Calculated properties

Cd₅BeSe₄Te₂ (space group P3m1, no. 156); PET-OMat-S+D3(BJ) (machine-learned potential); shear modulus (Hill average): 10.62 GPa; Young's modulus (Hill average): 29.65 GPa; elastic constant C11: 55.34 GPa; elastic constant C12: 41.71 GPa; elastic constant C13: 36.48 GPa; elastic constant C33: 92.72 GPa
Ir₃Fe₃Cu₂ (space group Cmmm, no. 65), under biaxial strain of -1.2% in the (001) plane; DFT-PBEsol; volume: 12 Å³ per atom
HfZr₂Ni₄Ge₄ (space group Immm, no. 71); DFT (LDA); density of states within about 0.4 eV of the Fermi level: 0.444 states/eV per atom
MnFe3Al2 (space group Cmmm), at 8 GPa; DFT-PBEsol; net magnetic moment: 0.3 μB per atom
BaSb (space group P6₃/mmc, no. 194); vdW-DF-C09; formation energy: -1.1 eV per atom
ZrCuAl (space group Imma, no. 74); DFT-HSE06; density of states within about 0.2 eV of the Fermi level: 0.400 states/eV per atom; spin polarisation near the Fermi level: 0.82 %; shear modulus (Hill average): 78.91 GPa; Young's modulus (Hill average): 194.4 GPa; largest spin moment on one atom: 0.801 μB; Poisson's ratio (Hill average): 0.232
PbSnO₃ (space group I4/mcm, no. 140); GAM; formation energy: -1.2 eV per atom
MnSi (space group Pm3̄m, no. 221); DFT-r2SCAN; elastic constant C44: 150.3 GPa; Poisson's ratio (Hill average): 0.286; longitudinal speed of sound in a polycrystal: 8.066 km/s; transverse speed of sound in a polycrystal: 4.415 km/s; elastic Debye temperature: 667.6 K [expt.: MnSi (phase not stated): Debye temperature = 660 K (from elastic constants, calculated from measured elastic constants)]
rock-salt YN (space group Fm3̄m, no. 225), +1.6% biaxial (110) strain at constant perpendicular cell length; SOGGA; lowest optical phonon at the zone centre (negative if imaginary): 140.1 cm⁻¹
BaSrLaTaO₆ (space group Cm, no. 8), -3% uniaxial deformation along [001]; DFT-r2SCAN; volume: 16 Å³ per atom
InGaSe₂ (space group P3m1, no. 156); MACE-MPA-0+D3(BJ) (machine-learned potential); elastic constant C44: 11.66 GPa; Poisson's ratio (Hill average): 0.253
Mg2SiO4 (space group P-3m1); DFT-HSE06; calculated smallest direct gap: 6.673 eV; hole mass (harmonic mean over directions): 3.425 m_e [expt.: Mg2SiO4 (forsterite, Pnma): optical gap = 7.5 eV (single crystal, onset of absorption, possibly excitonic, band gap may be higher, optical transmission)]
ZrAgGa (space group P-62m); PET-MAD-S 1.6 (machine-learned potential); shear modulus (Hill average): 34.08 GPa; Young's modulus (Hill average): 93.20 GPa; elastic constant C11: 157.9 GPa; elastic constant C12: 86.29 GPa; elastic constant C13: 108.7 GPa; elastic constant C33: 131.0 GPa
BaSr₄Ca (space group Amm2, no. 38); PET-OMat-S (machine-learned potential); volume: 54 Å³ per atom
ZnGeF₆ (space group P3̄1c, no. 163); DFT (LDA); hole mass (harmonic mean over directions): 3.699 m_e
Co₄Cu₃ (space group I4/mmm, no. 139); DFT-r2SCAN (remark: doubtful: it includes the strain energy of another functional's geometry); formation energy: 0.1 eV per atom